First-principles data

monoclinic Mg7Ti9N16 in P2/m by r²SCAN => shear modulus 181 GPa, Young's modulus 430 GPa
MnFe6Co2 in C2/m, (110) surface by r²SCAN => surface energy 2.56 J/m2
orthorhombic ZnInNS in Pmn21 by HSE => calculated band gap 1.39 eV
tetragonal TiGeO4 in I-4m2 by HSE => magnetic moment 0.00 μB/atom
orthorhombic Bi2Se3 (bismuth selenide) in Fddd, (001) facet by r2SCAN+rVV10 => surface energy 0.33 J/m2
tetragonal Sc2SnSbTe2 in P-4m2, (110) facet by r2SCAN+rVV10 => surface energy 0.61 J/m2
hexagonal Ac5Pb3Ge in P63/mcm, (0001) facet by r²SCAN => work function 2.71 eV
monoclinic Cu2SiS3 by r²SCAN => shear modulus 39 GPa, Young's modulus 103 GPa
hexagonal CdGa4ON4 in P63mc by r²SCAN => electronic permittivity by r2SCAN 5.62
YSc4O in Cmcm by r2SCAN+rVV10 => volume 20.8 Å³/atom
orthorhombic Na2BaCaTa4O12 in Immm by r²SCAN => phonon-limited resistivity at 300 K along the best direction in r2SCAN 18.07 μΩ cm, ratio of the highest to the lowest resistivity by direction in r2SCAN 1.14, phonon-limited resistivity at 77 K by Ziman's formula in r2SCAN 1.56 μΩ cm, rise of the phonon-limited resistivity with temperature at 300 K in r2SCAN 0.471 % per K, Drude lifetime of the electrons at 300 K in r2SCAN 19.3 fs, plasma energy in r2SCAN 3.64 eV
orthorhombic Li2Ge2O5 (lithium digermanate) in Imm2 by r²SCAN => magnetic moment 0.00 μB/atom